1. tetragonal Al2Pd3Zn (P4/mmm), in the unit cell of Mg2Pd3Zn: AM05 density of states N(E) averaged over approximately EF ± 0.2 eV 0.433 states/eV per atom
2. orthorhombic NbTaW4 (Cmmm): LAK density of states N(E) averaged over approximately EF ± 0.2 eV 0.418 states/eV per atom
3. cubic AgTiZn2 (Fm-3m): DFT (r2SCAN) density of states N(E) averaged over approximately EF ± 0.2 eV 0.587 states/eV per atom, mean Fermi speed 3.566 10⁵ m/s
4. orthorhombic Ag2InZn (Cmmm): revTPSS density of states N(E) averaged over approximately EF ± 0.2 eV 0.267 states/eV per atom, mean Fermi speed 10.79 10⁵ m/s
5. orthorhombic AgCu4In (Cmmm): OFR2 density of states N(E) averaged over approximately EF ± 0.2 eV 0.312 states/eV per atom
6. monoclinic CGe2Si4Sn (Pm): AM05 density of states N(E) averaged over approximately EF ± 0.2 eV 0.126 states/eV per atom
7. cubic BaMoO3: LAK density of states N(E) averaged over approximately EF ± 0.2 eV 0.419 states/eV per atom
8. trigonal AuLuY2Zn2 (P-3m1): DFT (r2SCAN) density of states N(E) averaged over approximately EF ± 0.2 eV 0.611 states/eV per atom
9. trigonal Cu2Ga2ScY (P-3m1), external pressure of 9 GPa: r2SCAN+D3(BJ)-ATM density of states N(E) averaged over approximately EF ± 0.2 eV 0.378 states/eV per atom
10. tetragonal AuMgNNi2 (P4/mmm): DFT (r2SCAN) density of states N(E) averaged over approximately EF ± 0.2 eV 0.662 states/eV per atom, orientationally averaged unscreened plasma frequency 3.860 eV, ωp (basal plane) 3.624 eV, unscreened plasma frequency along c 4.293 eV, ρ × λ (directional average) 11.47 10⁻¹⁶ Ω m², ρλ figure of merit for basal-plane transport 12.07 10⁻¹⁶ Ω m²
11. cubic HfPtRu4 (F-43m): DFT (PBEsol) density of states N(E) averaged over approximately EF ± 0.2 eV 1.551 states/eV per atom
12. tetragonal CuSi3Sr (I4mm): hybrid DFT (HSE06) density of states N(E) averaged over approximately EF ± 0.2 eV 0.162 states/eV per atom
13. hexagonal AlCd4InPt2 (P-6m2), in the unit cell of Mg4Pt2InAl: SG4 density of states N(E) averaged over approximately EF ± 0.2 eV 0.235 states/eV per atom
14. trigonal As2Ru3 (P-3m1), in the unit cell of Ru3P2: MS0 density of states N(E) averaged over approximately EF ± 0.2 eV 0.470 states/eV per atom
15. tetragonal Al3Co4Fe (P4/mmm): DFT (PBEsol) density of states N(E) averaged over approximately EF ± 0.2 eV 0.421 states/eV per atom, spin polarization near the Fermi level 20.25 %, modulus of rigidity (Hill average) 110.5 GPa, E_VRH 279.4 GPa, elastic stiffness coefficient c11 299.1 GPa, elastic stiffness coefficient c12 142.4 GPa
16. trigonal Hf2S3SnTe3 (P3m1): vdW-DF3-opt2 density of states N(E) averaged over approximately EF ± 0.2 eV 0.316 states/eV per atom